DFT results

DFT-r2SCAN gives Pt$_{2}$Zn (No. 139) a rigidity modulus of 73 GPa and an elastic modulus (E) of 196 GPa.

DFT-r2SCAN gives Ba2Ag2O5 (Pbam) a mass density of 6.78 g/cm^3, an E$_{hull}$ (compound itself excluded from the hull) of 65 meV atom⁻¹ and a crystal binding energy relative to isolated atoms of 4.09 eV/atom.

DFT-r2SCAN gives ordered In$_{0.5}$Ga$_{0.5}$N (2 1 0) (No. 33) a surface energy of 1.7 J/m2.

DFT-HSE06 predicts that LiAgCdSiO4 (I-4) has a calculated direct band gap of 3.20 eV.